Simulation summary

AlH2F/W(110)
functional: rev-vdW-DF2
remark: some starts fell apart, so it may be short-lived
nearest surface W distance from adsorbate Al: 2.65 Å
nearest surface W distance from adsorbate H: 1.82 Å
intramolecular Al–F bond length of the adsorbed species: 1.66 Å
intramolecular Al–H bond length of the adsorbed species: 1.83 Å